[r2SCAN-L] Hf₃C₂N in No. 139: density of states within about 0.2 eV of the Fermi energy = 0.188 states/eV per atom